Computed values

Q: What does r²SCAN with HSE06 band edges give for H at an interstitial site in RuIn3 (space group P4_2/mnm) (in the growth limit that most favours this defect)?
A: The E_f(q = +1, E_F = E_VBM) is 0.57 eV, the E_f(q = 0, E_F = E_VBM) is 1.12 eV and the E_f(q = -1, E_F = E_VBM) is 1.83 eV.